Computed values

CH4 adsorbed on amorphous SiO2 with 4.1 F per nm², coverage 0.69 per nm², intact
functional: r2SCAN+rVV10
remark: one small patch, and a learned potential made the glass; the surface is metastable, as it has a lower form
distortion energy of the surface on adsorption: 0.00 eV
adsorbate distortion energy: 0.00 eV
interaction term of the adsorption energy, with adsorbate and surface in their deformed geometries: -0.20 eV
change in nonlocal dispersion energy on adsorption: -0.15 eV
change in zero-point vibrational energy on adsorption: 0.03 eV
ω<sub>max</sub> of the adsorbate (harmonic): 3161 cm-1

adsorbed BH<sub>3</sub> on Si(111):H with every surface Si site bearing one H, molecularly adsorbed at 0.87 per nm²
functional: r2SCAN+rVV10
distortion energy of the surface on adsorption: 0.45 eV
adsorbate distortion energy: 0.56 eV
interaction term of the adsorption energy, with adsorbate and surface in their deformed geometries: -1.84 eV
change in nonlocal dispersion energy on adsorption: -0.12 eV
change in zero-point vibrational energy on adsorption: 0.12 eV
ω<sub>max</sub> of the adsorbate (harmonic): 2617 cm-1